Simulation summary

ordered W0.5Mo0.5Se2 (P-6m2), neutral selenium monovacancy (V_{Se}) (next to 3 Mo), 24-atom cell, chemical potentials of the pure elements by PBE (remark: doubtful: it includes the strain energy of another functional's geometry) => E_form 2.55 eV
Ni3Cu3Al2 (P-4m2), neutral Al vacancy, 32-atom cell, from the pure elements by r2SCAN (remark: doubtful: it includes the strain energy of another functional's geometry) => E_form 2.95 eV
ordered Ga0.25Al0.75N (P3m1), neutral gallium-on-aluminum antisite (Ga_{Al}) (site 1 of 3), 32-atom cell, chemical potentials of the pure elements by PBEsol => E_form 1.82 eV
Hf2S (P6_3/mmc), neutral sulfur monovacancy (V_{S}), Hf-rich case, periodic cell with 24 atoms by PET-OMAD-S (machine-learned potential) => E_form 0.96 eV
Hf3ZrO8 (Amm2), neutral O vacancy (site 2 of 6), 24-atom cell, from the pure elements by r2SCAN (remark: doubtful: it includes the strain energy of another functional's geometry) => E_form 6.65 eV
Ba2ZrTiO6 (P4mm), neutral oxygen monovacancy (V_{O}) (next to 1 Ti), 30-atom cell, chemical potentials of the pure elements by WC (remark: doubtful: it includes the strain energy of another functional's geometry) => E_form 5.81 eV
InAlO3 (R32), neutral oxygen monovacancy (V_{O}) (4-fold site), 40-atom cell, chemical potentials of the pure elements by PBE => E_form 3.34 eV
Hf3NbS8 (P2/m), neutral niobium-on-hafnium antisite (Nb_{Hf}) (site 1 of 3), 24-atom cell, chemical potentials of the pure elements by r2SCAN+rVV10 (remark: doubtful: it includes the strain energy of another functional's geometry) => E_form 2.13 eV
YScInN3 (Imm2), neutral scandium monovacancy (V_{Sc}), 30-atom cell, chemical potentials of the pure elements by SevenNet-0 (machine-learned potential) => E_form 6.23 eV
TiSiO4 (Cmmm), neutral silicon monovacancy (V_{Si}), 24-atom cell, chemical potentials of the pure elements by SevenNet-0+D3(BJ) (machine-learned potential) => E_form 13.43 eV
In2GaN3 (C2/m), neutral gallium monovacancy (V_{Ga}), biaxial ε∥ = +2.25% in (10-10) ({211} in cubic indices), 24 atoms/cell, μi from the pure elements by PET-OMat-S (machine-learned potential) => E_form 4.41 eV
HfSiO4 (F-43m), neutral oxygen monovacancy (V_{O}), 24-atom cell, chemical potentials of the pure elements by PBE => E_form 5.93 eV
ordered In0.2Ga0.8P (Imm2), neutral phosphorus monovacancy (V_{P}) (next to 2 Ga and 2 In), 30-atom cell, chemical potentials of the pure elements by LDA (remark: doubtful: it includes the strain energy of another functional's geometry) => E_form 2.95 eV
InAlSe3 (R3c), neutral indium monovacancy (V_{In}), 30-atom cell, chemical potentials of the pure elements by PET-OMAD-S (machine-learned potential) => E_form 3.45 eV
GaAl3P2As2 (Pm), neutral phosphorus-on-aluminum antisite (P_{Al}) (site 3 of 3), 32-atom cell, chemical potentials of the pure elements by PBE => E_form 2.77 eV
Hf2SnGeO8 (Immm), neutral oxygen monovacancy (V_{O}) (next to 1 Ge, 1 Hf and 1 Sn), 36-atom cell, chemical potentials of the pure elements by MACE-MPA-0 (machine-learned potential) => E_form 4.21 eV
HfSn3O8 (C222), neutral Hf interstitial, 36-atom cell, from the pure elements by PBEsol => E_form 0.35 eV
ordered AlP0.25As0.75 (Amm2), neutral phosphorus-on-arsenic antisite (P_{As}) (site 2 of 2), 64-atom cell, chemical potentials of the pure elements by PET-OMat-S (machine-learned potential) => E_form -0.30 eV
ScInN2 (R-3m), neutral N vacancy (next to 6 In), 32-atom cell, from the pure elements by r2SCAN (remark: doubtful) => E_form 2.08 eV
molybdenite (MoS2) (P6_3/mmc), neutral molybdenum monovacancy (V_{Mo}), S-rich case, periodic cell with 24 atoms by rev-vdW-DF2 => E_form 3.61 eV
GeSb2Te4, neutral tellurium monovacancy (V_{Te}) (next to 3 Ge) in a sheet, 28-atom cell, chemical potentials of the pure elements by PET-MAD-S 1.6 (machine-learned potential) => E_form 1.47 eV
ordered InP0.8As0.2 (Cm), neutral arsenic-on-indium antisite (As_{In}) (site 2 of 5), 30-atom cell, chemical potentials of the pure elements by PBEsol (remark: doubtful) => E_form 1.86 eV
YInAlN3 (P3m1), neutral Al interstitial, 24-atom cell, from the pure elements by AM05 (remark: doubtful: it includes the strain energy of another functional's geometry) => E_form 4.54 eV
Au3Ag (R-3m), neutral gold monovacancy (V_{Au}) (site 4 of 4), Au-rich case, periodic cell with 32 atoms by LDA (remark: doubtful: it includes the strain energy of another functional's geometry) => E_form 0.64 eV
ordered GaP0.75As0.25 (Amm2), neutral phosphorus monovacancy (V_{P}) (site 2 of 2), 32-atom cell, chemical potentials of the pure elements by PBE => E_form 3.26 eV
ordered Al0.75In0.25P (P-43m), neutral phosphorus self-interstitial (P_{i}), 32-atom cell, chemical potentials of the pure elements by r2SCAN (remark: doubtful: it includes the strain energy of another functional's geometry) => E_form 3.75 eV
Zn3SSeTe (P3m1), neutral tellurium-on-sulfur antisite (Te_{S}), 24-atom cell, chemical potentials of the pure elements by PET-OMat-S (machine-learned potential) => E_form 0.61 eV
Ga6P5As (Cm), neutral Ga vacancy (site 3 of 6), 36-atom cell, from the pure elements by SevenNet-0 (machine-learned potential) => E_form 1.58 eV
CoSi2 (R-3m), neutral cobalt-on-silicon antisite (Co_{Si}), in-plane strain: -2.25% biaxial, plane: (111), cell size: 24 atoms, μ_Si at the Si-rich limit by PBEsol => E_form 2.81 eV
TiPtS4 (P-3m1), neutral platinum-on-titanium antisite (Pt_{Ti}), 24-atom cell, chemical potentials of the pure elements by optB86b-vdW (remark: doubtful: it includes the strain energy of another functional's geometry) => E_form 3.48 eV
ZrTa5C6 (P-3m1), neutral carbon monovacancy (V_{C}) (site 2 of 3), 36-atom cell, chemical potentials of the pure elements by PBE => E_form 0.18 eV
rock-salt HfN (Fm-3m), neutral nitrogen self-interstitial (N_{i}), Hf-rich case, periodic cell with 32 atoms by PBE => E_form 6.39 eV